1. demicheleite-(Cl) (bismuth thiochloride), Mg incorporated on the Bi sublattice, 12.5% Mg: HSE06+D3(BJ) calculated largest spacing between adjacent energy levels near the Fermi level 2.241 eV, calculated E_LUMO − E_HOMO 0.000 eV; vs experiment: undoped BiSCl (SbSI type, Pnma): band gap 1.89 eV
2. zinc-blende indium monoarsenide in F-43m, Ti incorporated on the In sublattice, 1 in 16: LDA total spin moment ms of the cell 0.926 Bohr magnetons, maximum local spin moment 0.907 Bohr magnetons
3. hexagonal Sc₂ZrS₃ in P6₃/mmc, neutral S vacancy (next to 6 Sc), 36-atom cell: optPBE-vdW N(E) within ~0.4 eV of EF 0.502 states/eV per atom
4. tetragonal Hf₈MoW₃Pb₄ in I4/mmm: r2SCAN V/N 20 Å^3/atom
5. orthorhombic ScHfZr₂ (001) surface in Pnma, 19.2 Å film: r2SCAN surface energy σ 1.8 J m-2
6. rhombohedral CaPdCuZn in R3m, La incorporated on the Ca sublattice, 1 in 8: PBEsol N(E) within ~0.4 eV of EF 0.422 states/eV per atom
7. orthorhombic Fe₂PdAl₂B₂ (100) surface in Cmmm, 5.8 Å film: HISS calculated VBM–CBM gap 0.0 eV
8. K2NiF4-type dibarium stannate, Cu incorporated on the Sn sublattice, 1 in 5: PBEsol+DMFT maximum long-time d-shell magnetic moment in the paramagnetic phase 0.422 Bohr magnetons, largest instantaneous d-electron local moment 0.966 Bohr magnetons